First-principles data

Formula, Symmetry, Functional, Root mean square Fermi velocity [10⁵ m/s], Plasma frequency ωp along a [eV], Plasma frequency for light polarized along b [eV], Plasma frequency for light polarized along c [eV]
CuPdTe, "Pnma, orthorhombic", r2SCAN, 4.49, 3.58, 4.43, 3.51
Ga2CN, "P-4m2, tetragonal", r2SCAN, 6.79, 5.71, 5.71, 1.92